Within r2SCAN on HSE06 geometries, the Al_Si–Si_C center in 4H-SiC (4H polytype, charge 0, spin 1/2, on the quasi-cubic site of C and the quasi-cubic site of Si, about C3v symmetry, nucleus: C with 4 Si at 1.87 to 1.90 Å, 3.2 Å from the atom with the most spin, mean of 3 alike) (remark: in a test radical the isotropic part was over 25% off the all-electron value) is found to have an isotropic ¹³C hyperfine coupling a of 13.9 MHz and an axial ¹³C hyperfine coupling b (A∥ = a + 2b) of 3.38 MHz.